Computed values

Within ωB97M-V//ωB97X-D3(BJ), gaseous ZnMe2(PH3) (name: dimethyl(phosphine)zinc) is found to have a C 2p share of the orbital emptied by vertical ionization of 86 %, a C 2s share of the orbital emptied by vertical ionization of 6 %, a share of the orbital emptied by vertical ionization that lies outside the free atoms' occupied shells of 5 % and a root-mean-square radius of the orbital emptied by vertical ionization of 2.0 Å.
Within ωB97M-V//ωB97X-D3(BJ), gaseous Me2C=CH2 (name: isobutene) is found to have a C 2p share of the orbital emptied by vertical ionization of 87 %, a H 1s share of the orbital emptied by vertical ionization of 11 % and a root-mean-square radius of the orbital emptied by vertical ionization of 1.5 Å.
Within ωB97M-V//ωB97X-D3(BJ), gaseous FeCp(OH) (name: (cyclopentadienyl)(hydroxo)iron) (remark: spin-contaminated) is found to have a C 2p share of the orbital emptied by vertical ionization of 74 %, a Fe 3d share of the orbital emptied by vertical ionization of 16 %, a O 2p share of the orbital emptied by vertical ionization of 8 % and a root-mean-square radius of the orbital emptied by vertical ionization of 1.9 Å.
Within ωB97M-V//ωB97X-D3(BJ), gaseous Pt(MeCp)Me2 (name: dimethyl(methylcyclopentadienyl)platinum) is found to have a C 2p share of the orbital emptied by vertical ionization of 54 %, a Pt 5d share of the orbital emptied by vertical ionization of 39 %, a H 1s share of the orbital emptied by vertical ionization of 5 % and a root-mean-square radius of the orbital emptied by vertical ionization of 1.9 Å.
gaseous LaEtCl2 (name: dichloro(ethyl)lanthanum) was studied in ωB97M-V//ωB97X-D3(BJ), where its C 2p share of the orbital emptied by vertical ionization equals 66 %, its La 5d share of the orbital emptied by vertical ionization equals 15 %, its H 1s share of the orbital emptied by vertical ionization equals 7 % and its root-mean-square radius of the orbital emptied by vertical ionization equals 1.6 Å.
gaseous InCpMe (name: (cyclopentadienyl)(methyl)indium) was studied in ωB97M-V//ωB97X-D3(BJ), where its C 2p share of the orbital emptied by vertical ionization equals 40 %, its In 5s share of the orbital emptied by vertical ionization equals 33 %, its In 5p share of the orbital emptied by vertical ionization equals 17 % and its root-mean-square radius of the orbital emptied by vertical ionization equals 2.2 Å.
gaseous CdMe2 (name: dimethylcadmium) was studied in ωB97M-V//ωB97X-D3(BJ), where its C 2p share of the orbital emptied by vertical ionization equals 88 %, its C 2s share of the orbital emptied by vertical ionization equals 6 %, its share of the orbital emptied by vertical ionization that lies outside the free atoms' occupied shells equals 5 % and its root-mean-square radius of the orbital emptied by vertical ionization equals 2.2 Å.
gaseous ZnEt(nPr) (name: ethyl(propyl)zinc) was studied in ωB97M-V//ωB97X-D3(BJ), where its C 2p share of the orbital emptied by vertical ionization equals 80 %, its H 1s share of the orbital emptied by vertical ionization equals 11 %, its C 2s share of the orbital emptied by vertical ionization equals 5 %, its share of the orbital emptied by vertical ionization that lies outside the free atoms' occupied shells equals 4 % and its root-mean-square radius of the orbital emptied by vertical ionization equals 2.3 Å.
gaseous InMe(PH3) (name: methyl(phosphine)indium) was studied in ωB97M-V//ωB97X-D3(BJ), where its C 2p share of the orbital emptied by vertical ionization equals 34 %, its In 5s share of the orbital emptied by vertical ionization equals 30 %, its In 5p share of the orbital emptied by vertical ionization equals 24 %, its share of the orbital emptied by vertical ionization that lies outside the free atoms' occupied shells equals 5 % and its root-mean-square radius of the orbital emptied by vertical ionization equals 2.0 Å.
Within ωB97M-V//ωB97X-D3(BJ), gaseous CuCp(NH3) (name: ammine(cyclopentadienyl)copper) is found to have a C 2p share of the orbital emptied by vertical ionization of 73 %, a Cu 3d share of the orbital emptied by vertical ionization of 25 % and a root-mean-square radius of the orbital emptied by vertical ionization of 1.8 Å.
Within ωB97M-V//ωB97X-D3(BJ), gaseous InMe2(CH2SiMe3) (name: dimethyl(trimethylsilylmethyl)indium) is found to have a C 2p share of the orbital emptied by vertical ionization of 78 %, a In 5p share of the orbital emptied by vertical ionization of 9 % and a root-mean-square radius of the orbital emptied by vertical ionization of 2.2 Å.
Within ωB97M-V//ωB97X-D3(BJ), gaseous In(MeCp)Me2 (name: dimethyl(methylcyclopentadienyl)indium) is found to have a C 2p share of the orbital emptied by vertical ionization of 90 %, a H 1s share of the orbital emptied by vertical ionization of 4 % and a root-mean-square radius of the orbital emptied by vertical ionization of 2.0 Å.
gaseous NiCp(OH) (name: (cyclopentadienyl)(hydroxo)nickel) was studied in ωB97M-V//ωB97X-D3(BJ) (remark: spin-contaminated), where its C 2p share of the orbital emptied by vertical ionization equals 78 %, its Ni 3d share of the orbital emptied by vertical ionization equals 14 %, its O 2p share of the orbital emptied by vertical ionization equals 6 % and its root-mean-square radius of the orbital emptied by vertical ionization equals 1.8 Å.
gaseous GaCp (name: (cyclopentadienyl)gallium) was studied in ωB97M-V//ωB97X-D3(BJ), where its C 2p share of the orbital emptied by vertical ionization equals 90 %, its Ga 4p share of the orbital emptied by vertical ionization equals 7 % and its root-mean-square radius of the orbital emptied by vertical ionization equals 1.7 Å.
Within ωB97M-V//ωB97X-D3(BJ), gaseous GaMe2(acac) (name: (acetylacetonato)dimethylgallium) is found to have a C 2p share of the orbital emptied by vertical ionization of 62 %, a O 2p share of the orbital emptied by vertical ionization of 32 % and a root-mean-square radius of the orbital emptied by vertical ionization of 2.2 Å.
gaseous iPrCp (name: isopropylcyclopentadienyl radical) was studied in ωB97M-V//ωB97X-D3(BJ) (remark: spin-contaminated), where its C 2p share of the orbital emptied by vertical ionization equals 97 % and its root-mean-square radius of the orbital emptied by vertical ionization equals 1.8 Å.
Within ωB97M-V//ωB97X-D3(BJ), gaseous Hf(vinyl)Cl3 (name: trichloro(vinyl)hafnium) is found to have a C 2p share of the orbital emptied by vertical ionization of 86 %, a Cl 3p share of the orbital emptied by vertical ionization of 7 %, a share of the orbital emptied by vertical ionization that lies outside the free atoms' occupied shells of 4 % and a root-mean-square radius of the orbital emptied by vertical ionization of 1.6 Å.
gaseous AuMe3 (name: trimethylgold) was studied in ωB97M-V//ωB97X-D3(BJ), where its C 2p share of the orbital emptied by vertical ionization equals 86 %, its C 2s share of the orbital emptied by vertical ionization equals 7 % and its root-mean-square radius of the orbital emptied by vertical ionization equals 2.2 Å.
Within ωB97M-V//ωB97X-D3(BJ), gaseous SiH3(tBu) (name: (tert-butyl)silane) is found to have a C 2p share of the orbital emptied by vertical ionization of 52 %, a H 1s share of the orbital emptied by vertical ionization of 25 %, a Si 3p share of the orbital emptied by vertical ionization of 20 % and a root-mean-square radius of the orbital emptied by vertical ionization of 1.9 Å.
gaseous Ni(EtCp)2 (name: bis(ethylcyclopentadienyl)nickel) was studied in ωB97M-V//ωB97X-D3(BJ), where its C 2p share of the orbital emptied by vertical ionization equals 72 %, its Ni 3d share of the orbital emptied by vertical ionization equals 26 % and its root-mean-square radius of the orbital emptied by vertical ionization equals 2.2 Å.